Simulation summary

compound, case, method, result
gas-phase reaction MoH2Cp2 + Si(NH2)3 → MoHCp2 + SiH(NH2)3, "second reactant: a molecular model of a K centre, which is a threefold Si with an unpaired electron; surface modeled: silicon nitride", ωB97X-D3(BJ), Hirshfeld charge on the Mo in the first product 0.36 e; Si-H distance (new bond in the second product) 1.49 Å; Si-H Mayer bond order (new bond in the second product) 0.95; Hirshfeld charge on the Si in the second product 0.42 e
gas-phase abstraction Mo(N(CH3)2)4 + H → Mo(CH3NCH2)(N(CH3)2)3 + H2, -, ωB97X-D3(BJ), Hirshfeld charge on the Mo in the first product 0.73 e; H-H distance (new bond in the second product) 0.76 Å; H-H Mayer bond order (new bond in the second product) 1.00
the gas-phase abstraction MoO2I2 + SiCl3 → MoO2I + SiCl3I, -, ωB97X-D3(BJ), Hirshfeld charge on the Mo in the first product 0.79 e; Si-I distance (new bond in the second product) 2.39 Å; Si-I Mayer bond order (new bond in the second product) 1.24; Hirshfeld charge on the Si in the second product 0.29 e
abstraction MoOCl3(g) + H(g) → MoOCl2(g) + HCl(g), -, ωB97X-D3(BJ), Hirshfeld charge on the Mo in the first product 0.73 e; H-Cl distance (new bond in the second product) 1.28 Å; H-Cl Mayer bond order (new bond in the second product) 0.99